Calculations on the reaction Si-O-H* + LaCp3 → Si-O-La(C5H5)2* + CpH (next cycle's ligand exchange; following O-H* + SiCl4 → O-SiCl3* + HCl and then O-SiCl3* + H2O → O-SiCl2(OH)* + HCl and then O-SiCl2(OH)* + H2O → O-SiCl(OH)2* + HCl and then O-SiCl(OH)2* + H2O → O-Si(OH)3* + HCl; the grafted Si is bonded to one O of the surface) on α-cristobalite SiO2(101) with a single-silanol surface concentration of 4.9 × 10¹⁴ cm⁻² (1.63 nm² supercell) with HSE06-D3(BJ)//r2SCAN+rVV10 (remark: r2SCAN+rVV10 missed its lab check on barriers; the path ends above the lowest product, and the step's own rise may be far lower) yield an overall ΔE‡ including the desorption step (greatest rise from any state to any that follows it) of 1.00 eV.

With ωB97M-V//r2SCAN+rVV10, we obtain for the ligand transfer F* + B(OCH3)3 → OCH3* + BF(OCH3)2, which hands OCH3 to a top Hf atom (originally bonded to 5 F and 3 O) on F-terminated m-HfO2(-111) (18.3 F nm⁻²) (1.31 nm² surface cell) (remark: r2SCAN+rVV10 missed its lab check on barriers; a higher saddle may lie on the way; other bonds change too; the barrier may be largely the molecule's release from another site; the product has a lower form; the starting site has a lower form; the surface is metastable, as it has a lower form) an Ea,overall (largest rise from any state to a later one, incl. desorption) of 1.15 eV.